Computed values

carborundum (space group P63mc), Bi on Si's site at the stacking fault (4,1) on (0001), 4H, Zhdanov symbol read toward the Si-face, q = +1, referenced to its hexagonal site in bulk on the low-energy side of the polar stacking fault | r2SCAN (VASP) (remark: not checked against measurements; uncertain by about 0.005 eV from the potential step across the fault) | site energy ΔE in a cubic stacking environment, 0.3 Å from the centre of the planar defect towards the cation-terminated face 0.145 eV | site energy at 2.2 Å from the fault center toward the anion face (cubic stacking) 0.070 eV | E_site at d = 2.8 Å from the fault center (cation-face side, hexagonal layer) 0.140 eV | site energy at 4.7 Å from the fault center toward the anion face (cubic stacking) 0.075 eV | site energy at 9.8 Å from the fault center toward the anion face (cubic stacking) 0.087 eV